DFT results

At the DFT (r2SCAN) level, orthorhombic MgCoGa3 [Pnma] shows an interband ε_2 averaged over 800–2500 nm of 45.
According to r2SCAN+rVV10, tetragonal YSbTe [P4/nmm] has an interband ε_2 averaged over 800–2500 nm of 11.
According to DFT (r2SCAN), orthorhombic Sc3BC3 [Cmcm] has an interband ε_2 averaged over 800–2500 nm of 7.0.
At the DFT (r2SCAN) level, orthorhombic ZrTiZnN [Cmcm] shows an interband ε_2 averaged over 800–2500 nm of 31.
According to DFT (r2SCAN), TaNiIr [Cmcm] has an interband ε_2 averaged over 800–2500 nm of 39.
At the DFT (r2SCAN) level, LaZnSn [P63/mmc] shows an interband ε_2 averaged over 800–2500 nm of 14.
According to DFT (r2SCAN), Ti3Rh4Zn [P4/mmm] has an interband ε_2 averaged over 800–2500 nm of 28.
At the DFT (r2SCAN) level, La2Ni3Si2 [P21/c] shows an interband ε_2 averaged over 800–2500 nm of 40.
At the DFT (r2SCAN) level, tetragonal MgTi2Mo [P4/mmm] shows an interband ε_2 averaged over 800–2500 nm of 33.
At the DFT (r2SCAN) level, orthorhombic VCrCoIr [Pmmm] shows an interband ε_2 averaged over 800–2500 nm of 50.
According to DFT (r2SCAN), orthorhombic Hf4ZnIn2 [Cmmm] has an interband ε_2 averaged over 800–2500 nm of 32.
According to r2SCAN+rVV10, monoclinic Ba6PSe2Cl3 [C2/m] has an interband ε_2 averaged over 800–2500 nm of 0.22.
According to DFT (r2SCAN), Mg4Pd3As [R-3m] has an interband ε_2 averaged over 800–2500 nm of 31.
According to DFT (r2SCAN), tetragonal La2ScRh4P3 [P-4m2] has an interband ε_2 averaged over 800–2500 nm of 24.
At the DFT (r2SCAN) level, tetragonal PaPdP2 [I4/mmm] shows an interband ε_2 averaged over 800–2500 nm of 29.
According to r2SCAN+rVV10, orthorhombic Sc4HfSb5 [Immm] has an interband ε_2 averaged over 800–2500 nm of 12.
At the DFT (r2SCAN) level, tetragonal SrRuPdAs2 [I-4m2] shows an interband ε_2 averaged over 800–2500 nm of 21.
At the r2SCAN+rVV10 level, orthorhombic BaAuBi2 [Cmcm] shows an interband ε_2 averaged over 800–2500 nm of 16.
At the DFT (r2SCAN) level, tetragonal PaTc2Ga [P4/mmm] shows an interband ε_2 averaged over 800–2500 nm of 31.
According to DFT (r2SCAN), Ni2Be4Si [P63mc] has an interband ε_2 averaged over 800–2500 nm of 29.
At the DFT (r2SCAN) level, orthorhombic YRhSi3 [Cmmm] shows an interband ε_2 averaged over 800–2500 nm of 26.
According to DFT (r2SCAN), hexagonal ScPd6Si4 [P-6m2] has an interband ε_2 averaged over 800–2500 nm of 32.
At the DFT (r2SCAN) level, Ti3Fe2Ni [P4/mmm] shows an interband ε_2 averaged over 800–2500 nm of 27.
At the r2SCAN+rVV10 level, tetragonal BaScP [P4/nmm] shows an interband ε_2 averaged over 800–2500 nm of 15.
At the DFT (r2SCAN) level, orthorhombic Ta3Mo2Ir [Cmmm] shows an interband ε_2 averaged over 800–2500 nm of 41.
At the DFT (r2SCAN) level, rhombohedral Sc4MgRh2Ga [R-3m] shows an interband ε_2 averaged over 800–2500 nm of 36.
According to DFT (r2SCAN), monoclinic Hf4CN2 [C2/m] has an interband ε_2 averaged over 800–2500 nm of 23.
According to DFT (r2SCAN), tetragonal W4Mo3Cr [P4/mmm] has an interband ε_2 averaged over 800–2500 nm of 57.
At the DFT (r2SCAN) level, tetragonal TaCuSn2 [P4/nmm] shows an interband ε_2 averaged over 800–2500 nm of 28.
According to DFT (r2SCAN), Ca2Mg6Ge3 [P-62m] has an interband ε_2 averaged over 800–2500 nm of 19.
At the DFT (r2SCAN) level, monoclinic Sc6SiSe5 [C2/m] shows an interband ε_2 averaged over 800–2500 nm of 17.
According to DFT (r2SCAN), hexagonal Lu8Te [P-62m] has an interband ε_2 averaged over 800–2500 nm of 19.